Relaxed structures from a DFT study of a recoiling Al atom in Al2O3; corundum structure, bonded to 6 O, 190-atom cell at 0 K, 61° from pointing at a bonded neighbour, on a line that passes 0.2 Å from the Al atom 3.8 Å ahead

They can include metastable forms, forms that only their symmetry keeps from distorting, and reference structures, such as a clean host or a free molecule. Many lattices were held, and may come from another functional. Learned potentials proposed many of the starting structures, and made any amorphous part.

A supercell after a recoil (76 Al and 114 O atoms), relaxed in r2SCAN:
190
Lattice="0 10.9755 -4.3244 -11.8813 -4.1158 0 -7.1288 6.8597 8.6487" pbc="T T T"
O -10.243 6.987 -3.383
O -5.477 6.966 -3.393
O -8.066 8.176 -3.412
O -3.295 8.255 -3.384
O -5.512 9.479 -3.402
O -0.709 9.507 -3.376
Al -11.896 6.87 -2.518
Al -7.087 6.851 -2.54
Al -2.387 6.859 -2.549
Al -11.887 4.119 -2.077
Al -7.135 4.133 -2.096
Al -9.489 8.168 -2.055
Al -4.742 8.306 -2.023
Al -2.446 12.332 -2.033
O -6.199 2.764 -1.268
O -8.781 9.566 -1.25
O -11.006 -0.061 -1.172
O -8.777 1.372 -1.193
O -1.419 2.746 -1.21
O -10.947 2.771 -1.19
O -8.777 3.986 -1.231
O -4.03 3.977 -1.223
O -11.151 5.605 -1.221
O -6.385 5.592 -1.237
O -1.657 5.608 -1.234
O -8.572 6.822 -1.23
O -13.357 6.859 -1.194
O -3.835 6.9 -1.192
O -11.145 8.14 -1.223
O -6.403 8.147 -1.204
O -1.617 8.114 -1.22
O -3.999 12.33 -1.159
O -4.074 1.319 -1.059
O -3.957 9.638 -1.148
O -6.357 10.954 -1.143
Al -11.937 1.404 -0.433
Al -2.312 1.382 -0.383
Al -7.1 1.461 -0.401
Al -9.502 5.498 -0.376
Al -4.722 5.498 -0.421
Al -2.361 9.56 -0.376
Al -11.819 9.669 -0.346
Al -7.284 9.653 -0.327
Al -4.78 10.966 -0.308
Al -9.494 0.002 -0.135
Al -7.143 -1.46 0.132
Al -11.94 -1.383 0.115
Al -9.498 2.809 0.113
Al -4.724 2.828 0.096
Al -2.372 6.84 0.076
Al -11.884 6.88 0.093
Al -7.104 6.867 0.083
Al -4.73 0.003 0.328
O -10.222 -1.382 0.891
O -12.616 0.137 0.895
O -7.951 0.055 0.899
O -3.051 0.092 0.917
O -10.317 1.315 0.905
O -5.696 1.407 0.902
O -12.569 2.629 0.937
O -3.1 2.628 0.929
O -7.83 2.652 0.885
O -10.227 4.237 0.948
O -5.486 4.242 0.937
O -12.796 5.499 0.946
O -8.041 5.484 0.925
O -3.291 5.479 0.927
O -10.236 6.743 0.929
O -5.467 6.75 0.928
O -12.612 8.346 0.936
O -7.82 8.324 0.942
O -12.64 10.871 0.927
O -8.032 13.756 0.922
O -12.8 -2.749 0.957
O -15.085 6.779 1.035
O -3.04 8.313 0.965
O -15.172 9.657 0.952
O -5.566 9.695 1.049
O -5.438 12.346 1.024
O -10.227 12.473 1.048
O -10.432 9.608 1.052
O -7.9 10.84 1.067
Al -11.862 4.115 1.786
Al -7.128 4.12 1.781
Al -2.372 4.107 1.773
Al -9.493 8.189 1.772
Al -4.703 8.187 1.76
Al -14.239 8.287 1.757
Al -11.928 12.353 1.764
Al -7.151 12.388 1.767
Al -9.517 10.981 2.042
Al -4.749 5.493 2.244
Al -11.924 1.377 2.254
Al -7.038 1.363 2.292
Al -14.198 5.46 2.271
Al -9.481 5.478 2.275
Al -11.902 9.581 2.276
Al -7.137 9.569 2.306
Al -16.629 9.668 2.275
Al -4.747 10.973 2.342
Al -9.527 13.764 2.284
Al -9.501 0.013 2.395
O -15.704 8.255 3.042
O -8.806 9.488 3.02
O -11.154 11.096 2.997
O -8.586 12.352 3.002
O -13.525 -1.256 3.09
O -11.098 0.039 3.07
O -13.551 1.287 3.084
O -8.662 1.375 3.055
O -11.122 2.829 3.106
O -6.352 2.862 3.104
O -13.306 4.104 3.111
O -8.578 4.108 3.099
O -3.826 4.145 3.089
O -15.866 5.366 3.052
O -11.142 5.366 3.093
O -6.395 5.383 3.091
O -13.516 6.966 3.089
O -8.774 6.963 3.085
O -4.019 6.973 3.092
O -10.974 8.22 3.117
O -6.197 8.216 3.088
O -13.537 9.49 3.106
O -15.895 11.11 3.109
O -6.389 11.073 3.076
O -13.347 12.36 3.08
O -11.164 13.632 3.115
O -6.399 13.63 3.061
O -8.792 15.238 3.103
O -6.207 16.46 3.097
Al -14.268 2.749 3.938
Al -4.704 2.786 3.944
Al -11.867 6.86 3.887
Al -7.137 6.865 3.933
Al -14.234 10.993 3.931
Al -7.118 15.06 3.939
Al -9.47 2.644 3.984
Al -11.903 15.02 3.985
Al -14.243 0.009 4.394
Al -11.847 4.096 4.415
Al -7.124 4.117 4.395
Al -16.648 4.169 4.393
Al -14.31 8.192 4.398
Al -9.524 8.37 4.404
Al -7.173 12.246 4.406
Al -16.632 12.344 4.414
Al -11.742 12.296 4.402
Al -9.445 16.433 4.438
O -14.99 1.494 5.25
O -7.834 5.593 5.25
O -10.415 6.849 5.248
O -7.875 8.105 5.24
O -12.8 10.988 5.218
O -7.866 13.84 5.231
O -12.808 2.759 5.256
O -14.997 4.019 5.26
O -10.238 4.039 5.298
O -5.473 3.996 5.254
O -17.418 5.47 5.316
O -12.591 5.582 5.26
O -15.024 6.846 5.34
O -5.67 6.858 5.251
O -12.618 8.123 5.262
O -17.427 8.271 5.261
O -15.001 9.7 5.266
O -17.558 11.013 5.264
O -14.989 12.238 5.261
O -10.283 9.594 5.422
O -7.928 10.961 5.38
O -10.268 12.3 5.355
Al -16.663 6.887 5.963
Al -16.637 1.385 6.079
Al -14.224 5.451 6.09
Al -9.456 5.517 6.068
Al -16.669 9.648 6.078
Al -11.914 9.648 6.07
Al -7.146 9.551 6.099
Al -11.864 6.867 6.412
Al -9.491 10.978 6.353
Al -14.266 2.729 6.567
Al -7.116 6.851 6.563
O -15.911 2.633 7.408
O -13.561 4.236 7.414
O -8.77 6.745 7.404
O -18.3 4.206 7.46
O -15.761 5.537 7.488
O -11.062 5.572 7.544
O -13.407 6.773 7.553
Al -16.661 4.048 8.253

A supercell after a recoil (76 Al and 114 O atoms), relaxed in r2SCAN:
190
Lattice="0 10.9755 -4.3244 -11.8813 -4.1158 0 -7.1288 6.8597 8.6487" pbc="T T T"
O -10.227 6.963 -3.429
O -5.478 6.973 -3.417
O -8.041 8.236 -3.426
O -3.283 8.23 -3.413
O -5.451 9.492 -3.413
O -0.719 9.501 -3.414
Al -11.856 6.864 -2.564
Al -7.132 6.865 -2.563
Al -2.367 6.863 -2.575
Al -4.75 10.99 -2.565
Al -11.886 4.132 -2.103
Al -7.114 4.117 -2.098
Al -4.743 8.231 -2.086
Al -9.479 8.335 -2.055
Al -2.368 12.348 -2.085
O -6.196 2.746 -1.26
O -10.947 2.761 -1.273
O -1.428 2.754 -1.253
O -8.769 3.988 -1.256
O -4.01 4.008 -1.254
O -11.141 5.597 -1.256
O -6.391 5.59 -1.253
O -1.637 5.599 -1.259
O -13.33 6.858 -1.251
O -8.576 6.863 -1.263
O -3.822 6.857 -1.252
O -11.149 8.123 -1.262
O -1.642 8.125 -1.255
O -4.011 9.714 -1.253
O -6.199 10.972 -1.263
O -4.015 12.241 -1.254
O -8.791 1.363 -1.153
O -6.379 8.113 -1.246
O -8.72 9.646 -1.161
O -11.024 -0.068 -1.15
Al -11.909 1.436 -0.393
Al -7.045 1.377 -0.394
Al -2.377 1.362 -0.407
Al -9.495 5.518 -0.417
Al -4.745 5.488 -0.41
Al -11.872 9.611 -0.395
Al -7.124 9.601 -0.398
Al -2.368 9.609 -0.413
Al -9.497 10.977 -0.13
Al -11.934 -1.4 0.081
Al -7.06 -1.41 0.08
Al -9.491 2.821 0.082
Al -4.726 2.755 0.076
Al -11.873 6.868 0.07
Al -7.119 6.86 0.073
Al -2.379 6.868 0.074
Al -4.75 10.977 0.063
Al -9.495 0.004 0.332
O -10.263 -1.509 0.868
O -12.592 0.113 0.899
O -7.801 0.092 0.868
O -3.101 0.111 0.909
O -10.419 1.425 0.868
O -5.648 1.376 0.896
O -0.92 1.357 0.91
O -12.607 2.644 0.899
O -7.85 2.629 0.898
O -3.081 2.641 0.905
O -10.233 4.25 0.908
O -5.47 4.225 0.907
O -12.792 5.488 0.909
O -8.038 5.478 0.901
O -3.282 5.488 0.909
O -5.466 6.746 0.911
O -14.981 6.754 0.91
O -10.223 6.759 0.904
O -12.611 8.335 0.913
O -3.098 8.345 0.91
O -15.176 9.606 0.909
O -10.428 9.605 0.921
O -5.65 9.603 0.911
O -7.843 10.858 0.919
O -10.223 12.47 0.921
O -5.476 12.458 0.907
O -7.823 8.313 0.952
O -12.643 10.861 0.957
O -8.028 13.756 0.953
Al -14.25 8.238 1.742
Al -4.747 8.231 1.746
Al -9.497 8.255 1.729
Al -11.858 12.339 1.732
Al -7.14 12.34 1.725
Al -11.878 4.108 1.755
Al -7.117 4.103 1.759
Al -2.352 4.128 1.764
Al -14.242 5.49 2.222
Al -9.494 5.497 2.232
Al -4.742 5.487 2.23
Al -16.634 9.607 2.216
Al -11.866 9.61 2.224
Al -7.132 9.608 2.217
Al -9.499 13.709 2.223
Al -11.792 1.309 2.271
Al -7.216 1.338 2.272
O -13.531 -1.267 3.077
O -13.513 1.262 3.066
O -11.142 2.86 3.062
O -6.395 2.852 3.064
O -13.336 4.12 3.074
O -8.577 4.132 3.075
O -3.827 4.12 3.071
O -15.889 5.377 3.068
O -11.145 5.382 3.065
O -6.387 5.382 3.07
O -13.524 6.969 3.075
O -8.772 6.971 3.073
O -4.008 6.973 3.074
O -15.707 8.237 3.065
O -10.958 8.234 3.078
O -6.194 8.24 3.08
O -13.525 9.491 3.085
O -8.766 9.497 3.085
O -15.896 11.083 3.073
O -11.151 11.088 3.085
O -6.393 11.086 3.071
O -8.575 12.346 3.087
O -13.335 12.36 3.079
O -11.147 13.614 3.076
O -6.386 13.609 3.079
O -8.776 15.204 3.079
O -6.202 16.462 3.064
O -11.035 -0.005 3.164
O -8.734 1.338 3.163
Al -16.625 6.861 3.832
Al -14.236 2.735 3.9
Al -9.491 2.744 3.928
Al -4.753 2.745 3.901
Al -11.869 6.86 3.903
Al -7.123 6.859 3.9
Al -14.246 10.983 3.906
Al -9.503 10.975 3.9
Al -11.856 15.085 3.915
Al -7.127 15.092 3.902
Al -14.249 -0.001 4.396
Al -16.622 4.107 4.383
Al -11.861 4.11 4.38
Al -7.124 4.114 4.391
Al -14.239 8.24 4.382
Al -9.501 8.229 4.375
Al -16.625 12.341 4.388
Al -11.875 12.35 4.386
Al -7.126 12.352 4.376
Al -9.496 16.464 4.396
O -14.981 1.493 5.23
O -12.797 2.752 5.234
O -10.228 4.019 5.234
O -5.473 4.011 5.23
O -17.363 5.601 5.226
O -12.585 5.596 5.221
O -7.847 5.601 5.235
O -15.16 6.85 5.224
O -10.411 6.862 5.234
O -5.662 6.863 5.231
O -17.343 8.134 5.226
O -12.6 8.122 5.235
O -7.857 8.113 5.225
O -10.214 9.716 5.238
O -17.551 10.987 5.224
O -12.796 10.972 5.233
O -14.982 12.229 5.236
O -10.221 12.237 5.235
O -7.846 13.831 5.234
O -14.991 4.035 5.261
O -14.993 9.688 5.261
O -8.006 10.977 5.263
Al -16.627 1.371 6.066
Al -14.2 5.498 6.056
Al -9.496 5.483 6.073
Al -16.655 9.638 6.061
Al -11.866 9.606 6.071
Al -7.134 9.562 6.056
Al -16.623 6.862 6.388
Al -14.247 2.741 6.546
Al -7.128 6.844 6.541
Al -11.851 6.863 6.544
Al -9.495 10.982 6.546
O -15.896 2.634 7.389
O -18.287 4.225 7.373
O -13.536 4.24 7.394
O -10.956 5.49 7.397
O -13.509 6.739 7.374
O -8.77 6.753 7.395
O -11.137 8.346 7.39
O -15.797 5.572 7.498
Al -16.658 4.055 8.254
